{"compound": "tetragonal NiAl", "space_group": "P4/nmm", "method": "r²SCAN", "remark": "doubtful: it includes the strain energy of another functional's geometry", "formation energy [eV per atom]": -0.43, "observed": "NiAl (CsCl type, Pm-3m): formation enthalpy = -28.3 kcal/mol (298 K)"}
{"compound": "LiNbSe3", "space_group": "C2/m", "method": "GGA-PBE", "remark": "doubtful: it includes the strain energy of another functional's geometry", "formation energy [eV per atom]": -0.80}
{"compound": "CoPd", "space_group": "P-6m2", "method": "revTPSS", "remark": "doubtful: it includes the strain energy of another functional's geometry", "formation energy [eV per atom]": 0.11}
{"compound": "rhombohedral ScGa2AlO6", "space_group": "R3", "method": "GGA-PBE", "formation energy [eV per atom]": -2.48}
{"compound": "rhombohedral CoNi3Si4", "space_group": "R3", "method": "optB88-vdW", "remark": "doubtful: it includes the strain energy of another functional's geometry", "formation energy [eV per atom]": -0.34}
{"compound": "orthorhombic Mn2FePd3", "space_group": "Pmmm", "method": "GGA-PBEsol", "remark": "not the ground state; doubtful", "formation energy [eV per atom]": -0.04}
{"compound": "NaCuTe", "space_group": "P4/nmm", "method": "LDA", "formation energy [eV per atom]": -0.43}
{"compound": "rhombohedral BiFeO3", "space_group": "R3m", "method": "r²SCAN", "remark": "doubtful: it includes the strain energy of another functional's geometry", "formation energy [eV per atom]": -1.36}
{"compound": "trigonal Co2NiAl3", "space_group": "P-3m1", "method": "TPSS", "remark": "doubtful: it includes the strain energy of another functional's geometry", "formation energy [eV per atom]": -0.61}
{"compound": "trigonal Ge2Bi2Se5", "space_group": "P-3m1", "method": "rev-vdW-DF2", "formation energy [eV per atom]": -0.32}
{"compound": "trigonal Mg3Zn5O8", "space_group": "P3m1", "system": "ordering with P3m1 symmetry, 12% of pairs unlike", "method": "GGA-PBE", "remark": "doubtful: it includes the strain energy of another functional's geometry", "formation energy [eV per atom]": -1.89}
{"compound": "tetragonal RbNb4O5F", "space_group": "P4/mmm", "method": "SevenNet-l3i5 (machine-learned potential)", "formation energy [eV per atom]": -2.25}
{"compound": "hexagonal CsLiS", "space_group": "P63/mmc", "method": "GGA-PBEsol", "formation energy [eV per atom]": -1.16}
{"compound": "NiAuAg6In4", "space_group": "Cm", "method": "WC", "remark": "doubtful: it includes the strain energy of another functional's geometry", "formation energy [eV per atom]": -0.06}
{"compound": "PbSiO4", "space_group": "F-43m", "method": "SevenNet-0 (machine-learned potential)", "formation energy [eV per atom]": -1.59}
{"compound": "hexagonal WMoTe4", "space_group": "P-6m2", "method": "r²SCAN+rVV10", "formation energy [eV per atom]": -0.19}
{"compound": "trigonal SnSi4C5", "space_group": "P3m1", "method": "GGA-PBEsol", "formation energy [eV per atom]": 0.05}
{"compound": "cubic Mg2ZrSnO6", "space_group": "Fm-3m", "method": "LDA", "formation energy [eV per atom]": -2.36}
{"compound": "orthorhombic ZrMo3N4", "space_group": "Cmmm", "method": "r²SCAN+SOC", "formation energy [eV per atom]": -0.59}
{"compound": "tetragonal Cr3SnP", "space_group": "P-421m", "method": "GGA-PBEsol", "remark": "doubtful", "formation energy [eV per atom]": 0.12}
{"compound": "orthorhombic Li2GeO3", "space_group": "Cmc21", "method": "GGA-PBEsol", "formation energy [eV per atom]": -2.05}
{"compound": "orthorhombic AgCuAl2", "space_group": "Pmm2", "method": "GGA-PBE", "remark": "doubtful: it includes the strain energy of another functional's geometry", "formation energy [eV per atom]": -0.06}
{"compound": "orthorhombic TaTi2Al6", "space_group": "C222", "method": "SCAN", "formation energy [eV per atom]": -0.12}
{"compound": "trigonal YAl2N3", "space_group": "P-3m1", "method": "PET-MAD-S 1.6+D3(BJ) (machine-learned potential)", "formation energy [eV per atom]": -1.49}
{"compound": "trigonal GeBi3SbSe7", "space_group": "P3m1", "method": "BLYP", "remark": "doubtful: it includes the strain energy of another functional's geometry", "formation energy [eV per atom]": -0.27}
{"compound": "trigonal Zn2Cd2HgSe5", "space_group": "P3m1", "method": "PET-MAD-S 1.6 (machine-learned potential)", "formation energy [eV per atom]": -0.68}
{"compound": "orthorhombic YZnPb", "space_group": "Imma", "method": "GGA-PBE", "formation energy [eV per atom]": -0.25}
{"compound": "rhombohedral GaIn3P2Sb2", "space_group": "R3m", "method": "SevenNet-l3i5 (machine-learned potential)", "formation energy [eV per atom]": -0.11}
{"compound": "orthorhombic Ti2TaCo6Al3", "space_group": "Pmm2", "method": "optB86b-vdW", "remark": "doubtful: it includes the strain energy of another functional's geometry", "formation energy [eV per atom]": -0.37}
{"compound": "MoReS4", "space_group": "P-3m1", "method": "SevenNet-l3i5 (machine-learned potential)", "remark": "doubtful: it includes the strain energy of another functional's geometry", "formation energy [eV per atom]": -0.57}
{"compound": "orthorhombic CuSi4", "space_group": "Ccce", "method": "GGA-PBEsol", "formation energy [eV per atom]": 0.18}
{"compound": "rhombohedral LaCr6Sn5", "space_group": "R-3m", "method": "GGA-PBE", "formation energy [eV per atom]": 0.12}